First-principles data

| Formula | System | Functional | Remark | Result |
|---|---|---|---|---|
| pristine am-Al2O3 surface | surface Al atom (bonded to 3 O, and to C of the adsorbate; 0.2 Å below the adsorbate-free surface's top heavy atom) beside reacted AlMe2Cl (split into C2H6Al (on Al and O) and Cl (on Al)), coverage 0.90 per nm² | r2SCAN ΔSCF on r2SCAN+rVV10 geometries | its lab check passed, but had no case like this; one small patch, and a learned potential made the glass; other products may be lower | XPS chemical shift of Al 2p3/2 from the substrate component 0.31 eV; initial-state contribution to the substrate-referenced aluminum 2p3/2 binding-energy shift 0.12 eV; Al 2p3/2 final-state shift vs. the substrate line 0.19 eV |
| bare RuAl(110) | Al atom (bonded to H and N, and to 2 Ru of the surface) of intact adsorbed AlH3(NMe3), coverage 1.00 per nm² | r2SCAN ΔSCF on r2SCAN+rVV10 geometries | its lab check passed, but had no case like this; partly dissociated, with a bond stretched by over 18% | XPS chemical shift of Al 2p3/2 from the substrate component 1.15 eV; initial-state contribution to the substrate-referenced aluminum 2p3/2 binding-energy shift 0.76 eV; Al 2p3/2 final-state shift vs. the substrate line 0.39 eV |
| non-crystalline SiO2 carrying 4.1 OH per nm² of surface | Al atom (in C2H6Al; bonded to 2 C, and to 2 O of the surface) of reacted AlHMe2 (split into C2H6Al (on O) and H (on Si)), coverage 0.69 per nm² | PBEsol ΔSCF on r2SCAN+rVV10 geometries | not checked against measurements; one small patch, and a learned potential made the glass; the surface is metastable, as it has a lower form; other products may be lower | core-level Al 2p3/2 binding-energy shift (relative to Al bonded to H and 2 C in gaseous AlHMe2) -0.77 eV |
| clean (110)-oriented NiAl surface | surface Al atom (bonded to 6 Ni and 4 Al, and to C of the adsorbate; level with the adsorbate-free surface's top heavy atom) beside intact adsorbed CH3, coverage 1.08 per nm² | r2SCAN ΔSCF on r2SCAN+rVV10 geometries | its lab check passed, but had no case like this | XPS chemical shift of Al 2p3/2 from the substrate component 0.21 eV; initial-state contribution to the substrate-referenced aluminum 2p3/2 binding-energy shift 0.29 eV; Al 2p3/2 final-state shift vs. the substrate line -0.08 eV |
| clean (10-10)-oriented AlN surface | surface Al atom (bonded to 3 N, and to Cl of the adsorbate; level with the adsorbate-free surface's top heavy atom) beside intact adsorbed MoO2Cl2, coverage 1.08 per nm² | r2SCAN ΔSCF on r2SCAN+rVV10 geometries | its lab check passed, but had no case like this; partly dissociated, with a bond stretched by over 18%; at best metastable, as a reacted form is lower | XPS chemical shift of Al 2p3/2 from the substrate component 1.28 eV; initial-state contribution to the substrate-referenced aluminum 2p3/2 binding-energy shift 1.18 eV; Al 2p3/2 final-state shift vs. the substrate line 0.10 eV |